First-principles data

K4PdP2S8 (P-1) by r²SCAN+rVV10 => energy given off on taking up O2 5.41 eV per molecule, mass that the first step takes up as O2 8.3 %
rhombohedral CeN$_{5}$Zr$_{4}$ (R$\bar{3}$m), species: O2 by r2SCAN => energy given off on taking up O2 9.60 eV per molecule, mass that the first step takes up as O2 2.6 %
triclinic HgS$_{3}$Se$_{3}$ (P$\bar{1}$) by r²SCAN+rVV10 (remark: the crystal is unstable) => energy given off on taking up O2 3.69 eV per molecule
monoclinic S$_{3}$SnTl$_{2}$ (P2$_{1}$/m) by r2SCAN => energy given off on taking up O2 4.08 eV per molecule, mass that the first step takes up as O2 15.4 %
stannite CuInS$_{4}$Zn$_{2}$ (I$\bar{4}$2m) by r2SCAN (remark: the crystal is unstable) => energy given off on taking up O2 3.89 eV per molecule
orthorhombic AsIrTe (Pmn2$_{1}$) by r²SCAN+D4 (remark: the crystal is unstable) => energy given off on taking up O2 3.01 eV per molecule
triclinic CdGe$_{2}$P$_{2}$ (P1) by r2SCAN (remark: the crystal is unstable) => energy given off on taking up O2 6.39 eV per molecule
tetragonal Cu$_{3}$In$_{3}$S$_{8}$Zn$_{2}$ (P$\bar{4}$) by r2SCAN => energy given off on taking up O2 3.87 eV per molecule, mass that the first step takes up as O2 11.7 %
Zn2P2S6 (C2/m) by r2SCAN (remark: the crystal is unstable) => energy given off on taking up O2 6.37 eV per molecule
orthorhombic ClCu$_{2}$IN$_{2}$ (Pmn2$_{1}$) by r2SCAN (remark: the crystal is unstable) => energy given off on taking up O2 3.38 eV per molecule
orthorhombic CdHgSe$_{2}$ (Pna2$_{1}$) by r²SCAN+rVV10 (remark: the crystal is unstable) => energy given off on taking up O2 2.99 eV per molecule
trigonal CsCu$_{3}$Se$_{2}$ (P$\bar{3}$m1) by r2SCAN (remark: the crystal is unstable) => energy given off on taking up O2 3.26 eV per molecule
rhombohedral As$_{4}$Cu$_{6}$S$_{12}$Zn$_{3}$ (R3) by r2SCAN (remark: the crystal is unstable) => energy given off on taking up O2 7.60 eV per molecule
trigonal platinum ditelluride (P$\bar{3}$m1) by r²SCAN+D4 => energy given off on taking up O2 2.83 eV per molecule, mass that the first step takes up as O2 3.6 %
CdAs2 (I4122) by r2SCAN => energy given off on taking up O2 4.51 eV per molecule, mass that the first step takes up as O2 12.2 %
orthorhombic Ag$_{2}$GeS$_{4}$Zn (Pmn2$_{1}$) by r2SCAN => energy given off on taking up O2 4.02 eV per molecule, mass that the first step takes up as O2 5.0 %